Task: estimate the r2SCAN+rVV10, for the best-conducting or the mean polarisation result for CaTeBrF (P21/m).
Answer: lowest plasmon energy for the most conductive or the average polarisation 1.44 eV

Q: What does r2SCAN, for the best-conducting or the mean polarisation give for LiMg2Ge (Fm-3m)?
A: The lowest plasmon energy for the most conductive or the average polarisation is 12.91 eV.

Q: What does r2SCAN, for the best-conducting or the mean polarisation give for orthorhombic LiMgGa (Pnma)?
A: The lowest plasmon energy for the most conductive or the average polarisation is 12.56 eV.

Q: What does PBEsol, for the best-conducting or the mean polarisation give for hexagonal CaMgIn (P-62m) (wavelength: 300, thickness: 10) (remark: above a zero of ε1 at 0.97 eV that is too damped to count)?
A: The lowest plasmon energy for the most conductive or the average polarisation is 10.80 eV.

Q: What does r2SCAN, for the best-conducting or the mean polarisation give for orthorhombic Zr2HIBr5 (Amm2) (wavelength: 633, thickness: 10)?
A: The lowest plasmon energy for the most conductive or the average polarisation is 1.39 eV and the threshold energy for interband transitions to give ε″ = 1 (most conductive or averaged polarisation) is 3.39 eV.

Q: What does r2SCAN+rVV10, for the best-conducting or the mean polarisation give for orthorhombic CaAu2 (Imma)?
A: The lowest plasmon energy for the most conductive or the average polarisation is 8.24 eV.

Q: What does r2SCAN+rVV10, for the best-conducting or the mean polarisation give for triclinic TlPbTe2Cl2 (P-1) (remark: above a zero of ε1 at 2.60 eV that is too damped to count)?
A: The lowest plasmon energy for the most conductive or the average polarisation is 9.54 eV.

Task: estimate the r2SCAN, for the best-conducting or the mean polarisation result for cubic Li2NiSn (F-43m).
Answer: lowest plasmon energy for the most conductive or the average polarisation 13.51 eV

Q: What does r2SCAN, for the best-conducting or the mean polarisation give for orthorhombic LiCuAl2 (Cmmm) (remark: above a zero of ε1 at 1.19 eV that is too damped to count)?
A: The lowest plasmon energy for the most conductive or the average polarisation is 14.61 eV.

Q: What does r2SCAN, for the best-conducting or the mean polarisation give for SrGaAl (P63/mmc) (remark: above a zero of ε1 at 1.16 eV that is too damped to count)?
A: The lowest plasmon energy for the most conductive or the average polarisation is 11.60 eV.

Task: estimate the PBEsol, for the best-conducting or the mean polarisation result for LaAuSb2 (P4/nmm) (wavelength: 633, thickness: 10).
Answer: lowest plasmon energy for the most conductive or the average polarisation 13.09 eV

Task: estimate the r2SCAN, for the best-conducting or the mean polarisation result for rhombohedral Nb2In7C (R-3m).
Answer: lowest plasmon energy for the most conductive or the average polarisation 13.15 eV

Task: estimate the r2SCAN, for the best-conducting or the mean polarisation result for monoclinic SrIn2Sn2 (C2/m).
Answer: lowest plasmon energy for the most conductive or the average polarisation 11.44 eV

Task: estimate the r2SCAN, for the best-conducting or the mean polarisation result for In2TeS (R-3m).
Answer: lowest plasmon energy for the most conductive or the average polarisation 1.71 eV

Q: What does r2SCAN+rVV10, for the best-conducting or the mean polarisation give for tetragonal YSeS (P4/nmm)?
A: The lowest plasmon energy for the most conductive or the average polarisation is 2.57 eV.

Task: estimate the PBE, for the best-conducting or the mean polarisation result for trigonal NiSbTe (P3m1) (wavelength: 633, thickness: 10).
Answer: lowest plasmon energy for the most conductive or the average polarisation 16.81 eV